First-principles data

PBEsol predicts that monoclinic Hf$_3$CN$_2$ (space group C2/m, No. 12) (50% unlike-species pairs, C2/m ordering) has a volume of 12 Å³/atom.

PBEsol gives Mg3Zn5S7Se (space group P3m1) (-2% biaxial strain in the (11-20) plane) a volume of 20 Å³/atom.

PBEsol gives monoclinic iron cobalt boride (Fe$_3$CoB$_4$) (space group Pm, No. 6) a lattice constant a of 3.934 Å, a lattice constant b of 2.965 Å, a lattice constant c of 5.272 Å, a density of 7.284 g/cm³, a mean distance to the nearest neighbour of 1.951 Å and a β of the conventional cell of 90.39 °.

PET-OMat-S (machine-learned potential) gives hexagonal tantalum tungsten molybdenum carbide (TaWMo$_2$C$_4$) (space group P$\bar{6}$m2, No. 187) (-1.5% strain applied along the [1$\bar{1}$00] axis) a volume of 12 Å³/atom.

r²SCAN gives Al8AsPSb6 (space group Amm2) a longest distance from P to its first shell of neighbours of 2.458 Å.

PET-OMat-S (machine-learned potential) gives hexagonal SiGe (space group P6$_3$mc, No. 186) (sheared by +4.5% between the [11$\bar{2}$0] and [1$\bar{1}$00] axes) an energy relative to the unstrained cell of 7.001 meV/atom and a shear stress of 2.282 GPa.

PBE gives rhombohedral BAlSb$_2$ (space group R3m, No. 160) a density of states within about 0.2 eV of the Fermi level of 0.046 states/eV per atom.

PBE predicts that monoclinic zirconium tungsten molybdenum nitride (ZrWMo$_2$N$_4$) (space group P2/m, No. 10) (-1.5% strain applied along the [010] axis) has a computed band gap of 0.0 eV.